Calculated properties

Within r2SCAN+rVV10, layered hexagonal Al₀.₆₇Sc₀.₃₃N co-doped with 2.08 cat% Ca and 2.08 cat% Si, held flat (cell and ions relaxed to zero stress, single Al₃₀Sc₁₆SiCaN₄₈ SQS cell) (remark: not checked against measurements) is found to have a cell length a of 3.444 Å and a c lattice parameter of 4.281 Å.
Within PBEsol at r2SCAN's lattice, a defect pair of S incorporated on the P sublattice and H at an interstitial site in zincblende InP (space group F4̄3m) (charge 0, C3v symmetry, local vibrational mode: the 2nd highest of 4 found about its light atoms, a bend or wag of H across its bond to In, 2-fold degenerate) (remark: the structure may be metastable in r2SCAN) is found to have a harmonic frequency calculated in the 64-atom host supercell with one k-point of 692 cm-1.
Within G0W0@ωB97X-D3(BJ)//ωB97X-D3(BJ), gaseous MgCp(NHMe) (name: (cyclopentadienyl)(methylamido)magnesium) (remark: not checked against measurements) is found to have a negative of the energy of occupied level 8 relative to vacuum, counted from the highest, degenerate levels grouped of 17.6 eV, a negative of the energy of occupied level 9 relative to vacuum, counted from the highest, degenerate levels grouped of 18.1 eV, a negative of the energy of occupied level 10 relative to vacuum, counted from the highest, degenerate levels grouped of 20.6 eV, a negative of the energy of occupied level 11 relative to vacuum, counted from the highest, degenerate levels grouped of 22.6 eV, a negative of the energy of occupied level 12 relative to vacuum, counted from the highest, degenerate levels grouped of 25.6 eV and a negative of the energy of occupied level 13 relative to vacuum, counted from the highest, degenerate levels grouped of 27.1 eV.
the gas-phase oxidative addition NbHCp2 + SiH4 → NbH2(SiH3)Cp2 was studied in PBE0-D3(BJ)//ωB97X-D3(BJ) (remark: the same calculation in ωB97M-V missed its lab check on transition metals' reaction enthalpies), where its ΔrH(298 K) equals -130.0 kJ/mol.
the reaction MoCp2Cl2* → Mo(cyclo[CCHCHCHCH])CpCl2* + H* on Mo(110) precovered with 5.7 CH3 per nm² (surface cell area 1.75 nm²) was studied in rev-vdW-DF2 (remark: this method missed its lab check on clean surfaces' barriers), where its coverage-induced shift of the transition-state energy from its clean-surface value, both relative to the gas phase equals 1.59 eV.
Ir incorporated on the Ti sublattice in TiZrPb₂O₆ (space group R3m) was studied in r2SCAN with HSE06 band edges (remark: spin-orbit coupling matters here, and is left out; less sure for a partly filled d or f shell; the host's gap is unsure), where its (+2/+1) thermodynamic transition level above the valence band edge equals 1.15 eV, its (+2/+1) thermodynamic transition level below the conduction band edge equals 2.73 eV, its (+1/0) thermodynamic transition level above the valence band edge equals 1.48 eV, its (+1/0) thermodynamic transition level below the conduction band edge equals 2.40 eV, its (0/-1) thermodynamic transition level above the valence band edge equals 1.81 eV and its (0/-1) thermodynamic transition level below the conduction band edge equals 2.07 eV.
Within PBEsol (partly with r2SCAN force constants) + T-matrix and Boltzmann transport, Ge incorporated on the Zr sublattice in monoclinic ZrO₂ (neutral, defect concentration 1 × 10²⁰ cm⁻³) (remark: the same calculation in r2SCAN missed its lab check; the host's anharmonic force constants fit less well than usual) is found to have a ⟨τph-def⁻¹⟩ at 1.5 THz (mass difference only) of 0.022 ns⁻¹, a ⟨τph-def⁻¹⟩ at 2 THz (mass difference only) of 0.072 ns⁻¹, a ⟨τph-def⁻¹⟩ at 3 THz (mass difference only) of 0.52 ns⁻¹, a ⟨τph-def⁻¹⟩ at 4 THz (mass difference only) of 1.8 ns⁻¹, a ⟨τph-def⁻¹⟩ at 6 THz (mass difference only) of 5.3 ns⁻¹ and a ⟨τph-def⁻¹⟩ at 8 THz (mass difference only) of 6.2 ns⁻¹.
A defect pair of Ca incorporated on the Y sublattice and Zr incorporated on the Y sublattice in cubic Y₂O₃ (space group Ia3̄) (charge +1, spin 1/2, on the Y site with 6 O at a mean 2.28 Å and the Y site with 6 O at a mean 2.28 Å, about C1 symmetry, nucleus: Y with 6 O at 2.17 to 2.54 Å, 2.54 Å from the atom with the most spin) was studied in DD-PBE0 on HSE06 geometries (remark: the isotropic part lacks core polarization), where its isotropic part of the ⁸⁹Y hyperfine tensor equals 8.29 MHz and its ⁸⁹Y uniaxial hyperfine constant (A∥ − a_iso)/2 equals -2.09 MHz.
Within r²SCAN, CoSi2 (space group Fm-3m) (fluorite-type structure, in tension along [211], other stresses relaxed) (remark: past the first instability in r2SCAN) is found to have a lateral strain normal to both the tensile axis and [011̄] at 10% elongation of 0.1 %, a lateral strain normal to both the tensile axis and [011̄] at 11.2% elongation of 0.3 %, a lateral strain normal to both the tensile axis and [011̄] at 11.9% elongation of 0.2 %, a lateral strain normal to both the tensile axis and [011̄] at 12.5% elongation of 0.1 %, a lateral strain normal to both the tensile axis and [011̄] at 13.8% elongation of 0.1 % and a lateral strain normal to both the tensile axis and [011̄] at 15% elongation of 0.0 %.
Within DD-PBE0 on HSE06 geometries, vanadium (V, which isn't a vacancy) on Si's site next to interstitial C in 4H-SiC (space group P63mc) (4H polytype, charge +1, spin 1, on the quasi-cubic site of Si, about C3v symmetry, nucleus: C with 1 C at 1.32 Å and 3 Si at 1.92 Å, 3.07 Å from the atom with the most spin) (remark: the ground state is unsure) is found to have a carbon-13 contact hyperfine coupling of -4.23 MHz, a dipolar ¹³C hyperfine coupling constant T (A∥ = a_iso + 2T) of -1.96 MHz and a local spin population from Voronoi analysis of 0.097 electrons.
loss of the hfac ligand from gas-phase Ni(OH)(hfac) to give Ni(OH) (hfac: hexafluoroacetylacetonato) was studied in ωB97M-V//ωB97X-D3(BJ) (remark: not checked against measurements), where its bond dissociation energy at 0 K equals 4.33 eV.
Within r2SCAN on r2SCAN+rVV10 geometries, a C atom (in C5H7O2; bonded to H and 2 C) of reacted acetylacetone (enol) (split into C5H7O2 (on Si) and H (on Si)) on clean Si(111) 2×2, adatom/rest-atom reconstructed (adsorbed at a surface density of 0.65 × 10¹⁴ per cm²) (remark: the real surface's full reconstruction is left out; other products may be lower; less sure, as electrons probably drifted into a level that the hole pulls down) is found to have a final-state partial charge on C from Bader analysis, including the charge of the core hole of -1.27 e and a ΔN_Bader of the adsorbate (core-hole state minus ground state, overestimates charge transfer) of 0.56.
The reaction O-H* + ZrCl4 → O-ZrCl3* + HCl (first ligand exchange) on hydroxylated hexagonal La2O3(0001), with 10.0 OH per nm² (1.20 nm² cell) was studied in r2SCAN+rVV10, where its ZPVE correction to the energy barrier, referenced to an intermediate equals -0.11 eV, its change in the transition-state energy on including ZPE, versus separated reactants equals -0.07 eV and its zero-point correction to ΔE_rxn, from the separated reactants to the separated products equals -0.10 eV.
the direct conversion of solid Mo₂Cl₁₀ into Mo₂Cl₁₀ vapor (molecular crystal, SG P21/c, 4 f.u./primitive cell) was studied in PBE0-D4//rev-vdW-DF2 (remark: the same calculation in rev-vdW-DF2 missed its lab check on differences between like compounds; the crystal's electronic state is unsure), where its electronic sublimation energy (no vibrational corrections) equals 116.9 kJ/mol, its latent heat of sublimation at 298 K equals 112.3 kJ/mol and its D4 London dispersion contribution to the sublimation energy (no vibrations) equals 147.3 kJ/mol.
Ni incorporated on the B sublattice in cubic BAs (total magnetization (μB): 3 for q = 0, 2 for q = -1) was studied in r²SCAN (remark: such values missed their lab check), where its Franck–Condon shift dFC in charge state 0, from the geometry of charge state -1 equals 0.15 eV, its dimensionless Huang–Rhys coupling constant S for the defect relaxing in charge state 0 from its charge -1 geometry equals 7.9, its effective vibrational energy ħΩ of the charge 0 state along the 0/-1 configuration coordinate equals 19 meV, its Franck–Condon shift dFC in charge state -1, from the geometry of charge state 0 equals 0.14 eV, its dimensionless Huang–Rhys coupling constant S for the defect relaxing in charge state -1 from its charge 0 geometry equals 7.5 and its effective vibrational energy ħΩ of the charge -1 state along the 0/-1 configuration coordinate equals 19 meV.
Within ωB97M-V//ωB97X-D3(BJ), gas-phase ligand exchange between MoO₂Br₂ and TiCl₄ to form MoO₂BrCl and TiBrCl₃ is found to have an Eckart κ(T) for the highest transition state at T = 100 °C of 1, an Eckart κ(T) for the highest transition state at T = 200 °C of 1, an Eckart κ(T) for the highest transition state at T = 300 °C of 1 and an Eckart κ(T) for the highest transition state at T = 400 °C of 1.